{"formula": "orthorhombic MgAg₂Au₃", "sg": "Cmmm", "xc": "r2SCAN", "average QTAIM atomic volume of Mg [Å^3]": 5.6, "average QTAIM atomic volume of Ag [Å^3]": 16.5, "average QTAIM atomic volume of Au [Å^3]": 21.8}
{"formula": "TiNbNiAu", "sg": "P4mm", "xc": "r2SCAN", "mean atomic volume [Å³/atom]": 15.5}
{"formula": "hexagonal LuPbH", "sg": "P6̄m2", "xc": "r2SCAN", "number of 6p electrons per lead atom in filled states": 2.6, "band center ε_6p − EF of occupied Pb states [eV]": -2.32, "number of 1s electrons per hydrogen atom in filled states": 1.1, "band center ε_1s − EF of occupied H states [eV]": -5.47}
{"formula": "monoclinic Ti₆C₃O₂N", "sg": "C2/m", "xc": "r2SCAN", "real dielectric function ε1(633 nm)": -4.3, "imaginary part of the dielectric constant at a wavelength of 633 nm": 6.3}
{"formula": "monoclinic CeAsO₃", "sg": "P2₁/c", "xc": "r²SCAN+U", "energy separation to the next valence band of the same spin [eV]": 0.00, "depth of the opposite-spin valence-band top below the VBM [eV]": 1.49}
{"formula": "GdPd2Si", "sg": "Pnma", "xc": "r2SCAN", "average QTAIM atomic volume of Gd [Å^3]": 16.8, "average QTAIM atomic volume of Pd [Å^3]": 19.8, "average QTAIM atomic volume of Si [Å^3]": 14.9}
{"formula": "monoclinic NaAg₅F₈", "sg": "C2", "xc": "r2SCAN", "me*[010] [m_e]": 6.8, "electron m* at 2° relative to the c axis [m_e]": 10, "electron effective mass m* along a direction tilted 2° from the reciprocal axis a* [m_e]": 12}
{"formula": "tetragonal Ag₂CuTeSe₄", "sg": "I4̄", "xc": "r²SCAN+rVV10", "electric field gradient Vzz at Se [×10²¹ V/m²]": 33.2, "selenium electric field gradient (EFG) asymmetry parameter": 0.06}
{"formula": "rhombohedral SrNiZn₂", "sg": "R3̄m", "xc": "r2SCAN", "mean atomic volume [Å³/atom]": 20.7}
{"formula": "tetragonal Ca₂LaSbN", "sg": "P4/mmm", "xc": "r2SCAN", "ΔEf [eV per atom]": -1.24}
{"formula": "hexagonal Mg₂NiGe", "sg": "P6₃/mmc", "xc": "r2SCAN", "interband contribution to ε2 at 3 eV": 20, "interband contribution to ε2 at 5 eV": 7.3}
{"formula": "CoMnCrO4", "sg": "P4122", "xc": "r²SCAN+U", "mean atomic volume [Å³/atom]": 10.3}